Calculated properties

cubic Na3SI (space group Pm-3m), geometry optimized from trigonal R32 by PET-OMat-S (machine-learned potential) → energy difference ΔE with respect to the Pm-3m phase 0.00 meV per atom
tetragonal SnZrO3 (space group P4mm) by DFT (PBE) (remark: doubtful: it includes the strain energy of another functional's geometry) → energy difference ΔE with respect to the Pm-3m phase -95.21 meV per atom
hexagonal CuHg3 (space group P63/mmc) by DFT (LDA) (remark: doubtful: it includes the strain energy of another functional's geometry) → energy difference ΔE with respect to the Pm-3m phase -55.00 meV per atom
rhombohedral BiGaO3 (space group R-3c) by SevenNet-l3i5 (machine-learned potential) → energy difference ΔE with respect to the Pm-3m phase -138.1 meV per atom